Simulation summary

triclinic MgGe₂B₂O₈ [No. 2] / r2SCAN+rVV10 / magnetic moment 0.00 μB/atom